Computed values

- one He atom on free-standing monolayer 1T-HfS2 with one S vacancy in the upper face, at the transition state for passing through: r²SCAN+rVV10 pore expansion, average in-plane shift of the nearest S atoms away from the guest 0.23 Å